Calculations on Y2FeCo3Si4 (space group C222) with r2SCAN yield a volumetric mass density of 5.99 g/cm3, an energy relative to competing phases of 6 meV/atom, a cohesive energy Ec of 5.28 eV per atom and an electronic density of states at the Fermi level N(EF) of 0.36 per eV per atom.

With r2SCAN, we obtain for FeGa (space group P4/mmm, tetragonal) a volumetric mass density of 8.10 g/cm3, an energy relative to competing phases of 17 meV/atom, a cohesive energy Ec of 3.85 eV per atom and an electronic density of states at the Fermi level N(EF) of 0.21 per eV per atom.

Calculations on SrIr₂Sb₂ (space group P4/nmm, tetragonal) with r2SCAN yield a volumetric mass density of 10.74 g/cm3, an energy relative to competing phases of 24 meV/atom, a cohesive energy Ec of 4.81 eV per atom and an electronic density of states at the Fermi level N(EF) of 0.42 per eV per atom.

With r2SCAN+rVV10, we obtain for β-As2Te3 (space group R-3m) a volumetric mass density of 6.24 g/cm3, an energy relative to competing phases of 17 meV/atom and a cohesive energy Ec of 2.72 eV per atom. As measured, As2Te3 (C2/m) has a cohesive energy of 2.64 eV per atom (heats of formation). As measured, As2Te3 (monoclinic, C2/m) has a density of 6.25 g/cm³.

Calculations on KInSb4 (space group C2) with r2SCAN+rVV10 yield a volumetric mass density of 4.94 g/cm3 and a cohesive energy Ec of 2.71 eV per atom.

Calculations on Ba₂AuP (space group Fm3̄m, cubic) with r2SCAN yield a volumetric mass density of 6.82 g/cm3, an energy relative to competing phases of 41 meV/atom and a cohesive energy Ec of 3.78 eV per atom.

Calculations on Al₂Zr₃O₆(BO₃)₂ (space group R3̄, rhombohedral) with r2SCAN yield a volumetric mass density of 4.53 g/cm3, an energy relative to competing phases of 85 meV/atom and a cohesive energy Ec of 6.97 eV per atom.

Calculations on Zr₄NbN₂ (space group I4/mmm, tetragonal) with PBEsol yield a volumetric mass density of 7.35 g/cm3, an energy relative to competing phases of 97 meV/atom and an electronic density of states at the Fermi level N(EF) of 0.70 per eV per atom.

With r2SCAN, we obtain for LiNi12O13 (space group R-3) a volumetric mass density of 6.60 g/cm3, an energy relative to competing phases of 12 meV/atom, a cohesive energy Ec of 4.85 eV per atom and an electronic density of states at the Fermi level N(EF) of 0.58 per eV per atom.

Calculations on Li₂YScC₂ (space group P4̄m2, tetragonal) with r2SCAN yield a volumetric mass density of 3.44 g/cm3, an energy relative to competing phases of 82 meV/atom and a cohesive energy Ec of 4.70 eV per atom.

With r2SCAN, we obtain for BaTiHO₂ (space group P4/mbm, tetragonal) a volumetric mass density of 5.56 g/cm3 and a cohesive energy Ec of 5.40 eV per atom.

Calculations on TaOI3 (space group C2/m) with r2SCAN+rVV10 yield a volumetric mass density of 6.18 g/cm3, an energy relative to competing phases of 7 meV/atom and a cohesive energy Ec of 4.37 eV per atom.

With r2SCAN, we obtain for K3Cu2MgF9 (space group Cmcm) a volumetric mass density of 3.76 g/cm3, an energy relative to competing phases of 17 meV/atom and a cohesive energy Ec of 4.10 eV per atom.

Calculations on BaNb₃O₆ (space group P6̄2m, hexagonal) with PBEsol yield a volumetric mass density of 5.79 g/cm3, an energy relative to competing phases of -17 meV/atom and an electronic density of states at the Fermi level N(EF) of 0.22 per eV per atom.

With r2SCAN+U, we obtain for La3Co2NbO9 (space group P21/c) a volumetric mass density of 6.63 g/cm3 and an energy relative to competing phases of 2 meV/atom.

With r2SCAN, we obtain for Fe13Ga3 (space group Amm2) a volumetric mass density of 8.02 g/cm3, an energy relative to competing phases of 15 meV/atom, a cohesive energy Ec of 4.41 eV per atom and an electronic density of states at the Fermi level N(EF) of 0.57 per eV per atom.

With r2SCAN, we obtain for AlP (space group P42/mnm) a volumetric mass density of 2.24 g/cm3, an energy relative to competing phases of 72 meV/atom and a cohesive energy Ec of 4.16 eV per atom. When AlP (cubic, F-43m) is measured, the density is 2.4 g/cm³ (300 K). When AlP (sphalerite, F-43m) is measured, the cohesive energy is 186.85 kcal/mol, or 4.0513 eV per atom (heat of atomization from formation and evaporation heats).

Calculations on bismuth niobate (space group P2/c, monoclinic) with r2SCAN yield a volumetric mass density of 7.66 g/cm3, an energy relative to competing phases of 15 meV/atom and a cohesive energy Ec of 5.61 eV per atom. In experiments on BiNbO4 (phase not stated), the density is 7.297 g/cm³ (from XRD lattice parameters).

With r2SCAN+rVV10, we obtain for WMoTe2S2 (space group Pmn21) a volumetric mass density of 7.60 g/cm3, an energy relative to competing phases of 158 meV/atom and a cohesive energy Ec of 4.69 eV per atom.

Calculations on Hf₂IrCuSn₂ (space group P4̄m2, tetragonal) with r2SCAN yield a volumetric mass density of 11.54 g/cm3, an energy relative to competing phases of -99 meV/atom and a cohesive energy Ec of 5.69 eV per atom.

With r2SCAN, we obtain for Li₂WMo₃N₆ (space group P6₃/mcm, hexagonal) a volumetric mass density of 8.39 g/cm3, a cohesive energy Ec of 5.46 eV per atom and an electronic density of states at the Fermi level N(EF) of 0.137 per eV per atom.

Calculations on RaPbGe (space group Pnma) with r2SCAN yield a volumetric mass density of 7.55 g/cm3, an energy relative to competing phases of 47 meV/atom and a cohesive energy Ec of 3.23 eV per atom.

Calculations on cesium aluminate (space group Cmce, orthorhombic) with r2SCAN+U yield a volumetric mass density of 4.29 g/cm3.

Calculations on Tm₂BeB₃C₂ (space group Pmc2₁, orthorhombic) with r2SCAN yield a volumetric mass density of 7.86 g/cm3, an energy relative to competing phases of 42 meV/atom and an electronic density of states at the Fermi level N(EF) of 0.20 per eV per atom.

Calculations on bismuth oxyselenide (space group I4/mmm, tetragonal) with r2SCAN yield a volumetric mass density of 9.43 g/cm3, an energy relative to competing phases of -49 meV/atom and a cohesive energy Ec of 3.60 eV per atom.

Calculations on ScZr₃N₃ (space group Cm, monoclinic) with PBEsol yield a volumetric mass density of 6.40 g/cm3, an energy relative to competing phases of 14 meV/atom and an electronic density of states at the Fermi level N(EF) of 0.29 per eV per atom.

Calculations on Na2YScS4 (space group R-3m) with r2SCAN yield a volumetric mass density of 2.99 g/cm3, an energy relative to competing phases of 14 meV/atom and a cohesive energy Ec of 4.83 eV per atom.

With r2SCAN, we obtain for AlSiCN (space group R3m, rhombohedral) a volumetric mass density of 3.24 g/cm3, an energy relative to competing phases of 52 meV/atom and a cohesive energy Ec of 6.08 eV per atom.

With r2SCAN, we obtain for RbK3Hg4Sb4Te10Se2 (space group Pm) a volumetric mass density of 5.31 g/cm3, an energy relative to competing phases of 21 meV/atom and a cohesive energy Ec of 2.29 eV per atom.

With r2SCAN, we obtain for Ni₃GaB (space group Pm3̄m, cubic) a volumetric mass density of 7.89 g/cm3, an energy relative to competing phases of 164 meV/atom, a cohesive energy Ec of 4.78 eV per atom and an electronic density of states at the Fermi level N(EF) of 0.48 per eV per atom.

With r2SCAN+U, we obtain for Cr₂TiO₅ (space group C2/c, monoclinic) a volumetric mass density of 4.72 g/cm3 and an energy relative to competing phases of 55 meV/atom.

Calculations on Cu4Ge9O20 (space group I41/a) with r2SCAN+U yield a volumetric mass density of 5.25 g/cm3 and an energy relative to competing phases of 107 meV/atom.